Computed values

LAK on r2SCAN geometries run on amorphous InGaZnO4, In atom (bonded to 5 O; 2.71 Å from the defect) at interstitial H (charge -1; as H on metal; nearest metals Ga at 1.6 Å, In at 2.1 Å, In at 2.7 Å, Zn at 3.3 Å and In at 3.4 Å) (remark: such values missed their lab check, which had only other elements; a learned potential made the glass; usually not the lowest form at this charge) finished: ¹¹⁵In quadrupole coupling C_Q (eQV_zz/h) = 398 MHz